DFT-PBEsol predicts that Sc3CuZn3Si2 (space group P-62m) has a D(E) averaged from about 0.4 eV below to about 0.4 eV above E<sub>F</sub> of 0.322 states/eV per atom.
DFT-HSE06 predicts that an As atom occupying a Se lattice site (next to 1 Be) in MgBeSe<sub>2</sub> (space group #8) (1/24 substitution) has a unit-cell edge length a of 12.94 Å, a lattice parameter b of 3.835 Å, a unit-cell parameter c of 6.957 Å, an average distance from the dopant site to its nearest neighbor of 2.204 Å and a change in cell volume per atom of 0.082 %.
DFT-r2SCAN gives the CaCu<sub>2</sub>GeSe<sub>4</sub>(100) surface (space group #121) (film thickness 9.1 Å) a surface formation energy of 0.65 J m-2.
PBEsol+DMFT gives Ag<sub>4</sub>Cu<sub>3</sub>Ni<sub>2</sub> (space group #12) a largest long-lived d-shell local moment in the paramagnetic state of 0.239 Bohr magnetons, a largest equal-time local magnetic moment of any d shell of 0.982 Bohr magnetons and a m*/m<sub>band</sub> of 1.655.
DFT-HSE06 predicts that the (110) surface of AuAg4 (space group I4/m) (13.6 Å film) (remark: doubtful: it includes the strain energy of another functional's geometry) has a surface formation energy of 0.91 J m-2.
DFT (LDA) predicts that an I atom occupying a Se lattice site (site 5 of 6) in TaW<sub>3</sub>S<sub>2</sub>Se<sub>6</sub> (space group #6) (1/12 substitution) (remark: doubtful: it includes the strain energy of another functional's geometry) has an energy of substitution of 1.03 eV.
vdW-DF3-opt1 gives Cu substituting for Au in PdAuAg6 (space group P-6m2) (1 in 6) a D(E) averaged from about 0.4 eV below to about 0.4 eV above E<sub>F</sub> of 0.273 states/eV per atom.
DFT-r2SCAN predicts that an Au atom occupying a Pd lattice site in BaPdCuGa<sub>2</sub> (space group #67) (1/6 substitution) has an energy of substitution of 0.39 eV.
r2SCAN+D3(BJ) predicts that Hf<sub>3</sub>SnSe<sub>6</sub>Te<sub>2</sub> (space group #8) has a unit-cell edge length a of 14.45 Å, a lattice parameter b of 3.814 Å, a unit-cell parameter c of 13.38 Å, a volumetric mass density of 6.994 g/cc, a mean nearest-neighbour distance of 2.703 Å and a conventional unit-cell parameter β of 117.0 degrees.
DFT-HSE06 gives the Mg<sub>4</sub>ScSe<sub>5</sub>(100) surface (space group #139) (film thickness 3.8 Å) a D(E) averaged from about 0.2 eV below to about 0.2 eV above E<sub>F</sub> of 0.373 states/eV per atom.
WC predicts that the (010) surface of SrNi2ZnF8 (space group Cmmm) (10.5 Å film) has a conduction band minimum below the vacuum level of 5.14 eV.
HSE12s predicts that a neutral Al-on-Y antisite (next to 1 Al and 7 Zn) in Y6Zn5Al (space group Cmmm) (36-atom cell) has a D(E) averaged from about 0.4 eV below to about 0.4 eV above E<sub>F</sub> of 0.594 states/eV per atom.
DFT-r2SCAN gives the neutral Ca self-interstitial in Ca<sub>6</sub>InO<sub>8</sub> (space group #225) (30 atoms per supercell) a maximum host-atom displacement Δr<sub>max</sub> of 0.227 Å.
DFT-HSE06 gives Ga13Si2Al5B5As25 (space group Cm) (middle pair) (remark: doubtful: it includes the strain energy of another functional's geometry) an energy of the pair relative to the two isolated defects of 0.263 eV.
r2SCAN+D3(BJ) gives a neutral Rb monovacancy in Rb<sub>2</sub>TeO<sub>4</sub> (space group #139) (35-atom cell, chemical potentials of the pure elements) an E<sub>form</sub> of 4.87 eV.
DFT-HSE06 predicts that a neutral K vacancy in KHg2AlS4 (space group I222) (32-atom cell) has a computed width of the largest electronic gap close to E<sub>F</sub> of 2.509 eV and a computed occupied-unoccupied gap of 0.000 eV.